Calculated properties

HISS gives YAgTiS4 in Imma a calculated electronic band gap of 1.17 eV.
HSE12 predicts that RbScGeBr3Cl3 in P1 has a calculated electronic band gap of 4.48 eV.